Calculated properties

## hydroxylated m-ZrO2(-111) with 4.5 × 10¹⁴ bridging OH/cm², reaction OH* + BuSH → SBu* + H2O (BuSH = butanethiol), at a gas pressure of 10 Pa, in a 1.33 nm² simulation cell
transition-state theory on ωB97M-V//r²SCAN+rVV10 results
remark: r2SCAN+rVV10 missed its lab check on sticking probabilities; no saddle was found
log10 of the reaction probability at 250 °C: -0.6

## bare Ru(0001) surface, reaction AlEt3 → AlEt2* + Et* (AlEt3 = triethylaluminium), at a gas pressure of 10 Pa, in a 1.01 nm² simulation cell
transition-state theory on rev-vdW-DF2//r²SCAN+rVV10 results
remark: this method missed its lab check on sticking probabilities; an upper limit; no saddle was found
log10 of the reaction probability at 250 °C: 0.0

## protolysis reaction NbF5(g) + (CH3)2NNH2(g) → Nb(CH3N(CH3)NH)F4(g) + HF(g)
transition-state theory with Eckart tunneling on ωB97M-V//ωB97X-D3(BJ) results
remark: this method missed its lab check on rates; the pair may be trapped as a complex
base-10 logarithm of the high-pressure-limit probability of reaction per collision at 100 °C: -6.2
base-10 logarithm of the high-pressure-limit probability of reaction per collision at 200 °C: -6.1
base-10 logarithm of the high-pressure-limit probability of reaction per collision at 300 °C: -6.0
base-10 logarithm of the high-pressure-limit probability of reaction per collision at 400 °C: -6.0

## bare Mo(110) surface, reaction Mo(PhEt)2 → C16H19Mo* + H* (by C-H scission; Mo(PhEt)2 = bis(ethylbenzene)molybdenum) at a full inhibitor layer of aniline (bound by aniline → C6H6N* + ½ H2; 2.6 per nm²), less one molecule per cell,, at a gas pressure of 10 Pa, in a 1.54 nm² simulation cell
transition-state theory on r²SCAN+rVV10 results
remark: not checked against measurements; a spectator ligand has slipped on or left its metal; a structure isn't fully relaxed; with estimated vibrations
log10 of the reaction probability at 250 °C: 0.0

## non-crystalline HfO2 with 6.7 surface OH groups per square nanometer, reaction O-H* + HfCp2Cl2 → O-Hf(C5H5)2Cl* + HCl (HfCp2Cl2 = dichlorobis(cyclopentadienyl)hafnium) at a full inhibitor layer of butanethiol (bound by BuSH + OH* → C4H9S* + H2O; 3.3 per nm²), less one molecule per cell,, at a gas pressure of 10 Pa, in a 1.19 nm² simulation cell
transition-state theory on ωB97M-V//r²SCAN+rVV10 results
remark: not checked against measurements; from a constrained structure, not a true saddle; one patch of a glass that a learned potential made; with estimated vibrations
log10 of the reaction probability at 250 °C: -0.2

## amorphous Si3N4 with 4.3×10¹⁴ cm⁻² NH2 and 4.3×10¹⁴ cm⁻² NH, reaction N-H* + TaCl5 → N-TaCl4* + HCl, at a gas pressure of 10 Pa, in a 1.16 nm² simulation cell
transition-state theory on r²SCAN+rVV10 results
remark: this method missed its lab check on sticking probabilities; its edge-sharing tetrahedra may be unusually reactive; one patch of a glass that a learned potential made; the slab has a lower form
log10 of the reaction probability at 250 °C: 0.0

## the gas-phase oxidative addition MoCp2 + SiH2Cl2 → Mo(SiH2Cl)Cp2Cl
transition-state theory with Eckart tunneling on ωB97M-V//ωB97X-D3(BJ) results
remark: this method missed its lab check on rates; needs a change of spin, so may be far slower; overstated, as the saddle lies below the reactants; may be far slower at low pressure
log10 of the per-collision reaction efficiency for the triplet channel at 100 °C in the high-pressure limit: -6.2
log10 of the per-collision reaction efficiency for the triplet channel at 200 °C in the high-pressure limit: -6.1
log10 of the per-collision reaction efficiency for the triplet channel at 300 °C in the high-pressure limit: -6.0
log10 of the per-collision reaction efficiency for the triplet channel at 400 °C in the high-pressure limit: -5.9

## gas-phase reaction Al(CH3)3 + HOSiH2OSiH2OH → Al(OSiH2OSiH2OH)(CH3)2 + CH4, path: proton relay through the neighboring OH; second reactant: a molecular model of a pair of neighbouring silanols; surface modeled: silica
transition-state theory with Eckart tunneling on ωB97M-V//ωB97X-D3(BJ) results
remark: not checked against measurements; the direct proton transfer may be lower; overstated, as the saddle lies below the reactants
base-10 logarithm of the high-pressure-limit probability of reaction per collision at 100 °C: -2.6
base-10 logarithm of the high-pressure-limit probability of reaction per collision at 200 °C: -3.4
base-10 logarithm of the high-pressure-limit probability of reaction per collision at 300 °C: -3.9
base-10 logarithm of the high-pressure-limit probability of reaction per collision at 400 °C: -4.2

## non-crystalline TiO2 with 4.1 surface OH groups per square nanometer, reaction [C2H5O]* + Ru(EtCp)2 → EtCp* + [C2H5O]Ru(EtCp) (Ru(EtCp)2 = bis(ethylcyclopentadienyl)ruthenium) at a full inhibitor layer of ethanol (bound by EtOH + OH* → C2H5O* + H2O; 4.1 per nm²), at a gas pressure of 10 Pa, in a 1.46 nm² simulation cell
transition-state theory on r²SCAN+rVV10 results
remark: not checked against measurements; no saddle was found; one patch of a glass that a learned potential made; the products lie above the transition state; with estimated vibrations
log10 of the reaction probability at 250 °C: -25.2

## Ni(CH2CHCH2)2 + Si2H6 → Ni(CH2CHCH2)(SiH3) + SiH3CH2CHCH2 (silylation, gas phase)
transition-state theory with Eckart tunneling on ωB97M-V//ωB97X-D3(BJ) results
remark: not checked against measurements; overstated, as the saddle lies below the reactants
base-10 logarithm of the high-pressure-limit probability of reaction per collision at 100 °C: -9.9
base-10 logarithm of the high-pressure-limit probability of reaction per collision at 200 °C: -7.5
base-10 logarithm of the high-pressure-limit probability of reaction per collision at 300 °C: -6.8
base-10 logarithm of the high-pressure-limit probability of reaction per collision at 400 °C: -6.6

## clean TiN(100) surface, reaction MoOF4 → MoOF3* + F* at a full inhibitor layer of acetylacetone (enol) (bound by Hacac → C5H7O2* + ½ H2; 3.4 per nm²), less one molecule per cell,, at a gas pressure of 10 Pa, in a 1.78 nm² simulation cell
transition-state theory on optB88-vdW//r²SCAN+rVV10 results
remark: not checked against measurements; its electronic state is in doubt; with estimated vibrations
log10 of the reaction probability at 400 °C: 0.0

## clean (001) surface of C54-TiSi2, reaction C3H9Si* + H2 → C3H10Si + H* at a full inhibitor layer of (dimethylamino)trimethylsilane (bound by SiMe3(NMe2) → SiC3H9* + C2H6N*; 1.3 per nm²), at a gas pressure of 10 Pa, in a 1.57 nm² simulation cell
transition-state theory on rev-vdW-DF2//r²SCAN+rVV10 results
remark: r2SCAN+rVV10 missed its lab check on layers' densities and losses; a higher saddle may lie on the way; the slab has a lower form
log10 of the reaction probability at 250 °C: -4.9

## the gas-phase oxidative addition Ir(acac) + NH3 → IrH(acac)(NH2), acac: acetylacetonate
transition-state theory with Eckart tunneling on ωB97M-V//ωB97X-D3(BJ) results
remark: this method missed its lab check on rates; in ωB97M-V at 300 °C it's limited by collisions, so only an upper bound; overstated, as the saddle lies below the reactants; may be far slower at low pressure
base-10 logarithm of the high-pressure-limit probability of reaction per collision at 100 °C: 0.0
base-10 logarithm of the high-pressure-limit probability of reaction per collision at 200 °C: 0.0
base-10 logarithm of the high-pressure-limit probability of reaction per collision at 300 °C: 0.0
base-10 logarithm of the high-pressure-limit probability of reaction per collision at 400 °C: 0.0

## gas-phase reaction Hf(MeCp)2(CH3)2 + Si(OH)(NH2)3 → Hf(OSi(NH2)3)(MeCp)(CH3)2 + MeCpH, second reactant: a molecular model of a silanol on nitride; surface modeled: silicon nitride; MeCpH: 1-methylcyclopentadiene
transition-state theory with Eckart tunneling on ωB97M-V//ωB97X-D3(BJ) results
remark: not checked against measurements; part of the path wasn't followed, so the barrier may be higher
base-10 logarithm of the high-pressure-limit probability of reaction per collision at 100 °C: -15.0
base-10 logarithm of the high-pressure-limit probability of reaction per collision at 200 °C: -13.5
base-10 logarithm of the high-pressure-limit probability of reaction per collision at 300 °C: -12.4
base-10 logarithm of the high-pressure-limit probability of reaction per collision at 400 °C: -11.7

## the gas-phase protolysis Pt(CH3)3Cp + HCOOH → Pt(HCOO)(CH3)2Cp + CH4
transition-state theory with Eckart tunneling on ωB97M-V//ωB97X-D3(BJ) results
remark: this method missed its lab check on rates
base-10 logarithm of the high-pressure-limit probability of reaction per collision at 100 °C: -23.8
base-10 logarithm of the high-pressure-limit probability of reaction per collision at 200 °C: -20.3
base-10 logarithm of the high-pressure-limit probability of reaction per collision at 300 °C: -17.9
base-10 logarithm of the high-pressure-limit probability of reaction per collision at 400 °C: -16.1

## metathesis reaction NbF5 + BCl3 → NbClF4 + BCl2F in the gas phase
transition-state theory with Eckart tunneling on ωB97M-V//ωB97X-D3(BJ) results
remark: not checked against measurements; overstated, as the saddle lies below the reactants
base-10 logarithm of the high-pressure-limit probability of reaction per collision at 100 °C: -4.5
base-10 logarithm of the high-pressure-limit probability of reaction per collision at 200 °C: -4.6
base-10 logarithm of the high-pressure-limit probability of reaction per collision at 300 °C: -4.6
base-10 logarithm of the high-pressure-limit probability of reaction per collision at 400 °C: -4.7